Calculated properties

LDA predicts that SnTiTe4 (P2/m, no. 10) has a mean density of states in a window of roughly ±0.2 eV centred on E_F of 0.573 states/eV per atom. MACE-MPA-0 (machine-learned potential) gives Ti2Cr2AlN3 (P63mc) a K_0 of 191 GPa. PBEsol predicts that H2CdGeO4 (Pm, no. 6) has a calculated energy band gap of 1.30 eV. PET-OMat-S (machine-learned potential) predicts that Cd2SSe (P3m1, no. 156) (biaxially strained by +2.4% in the (10-10) plane) has a mean atomic volume of 28.6 Å³/atom.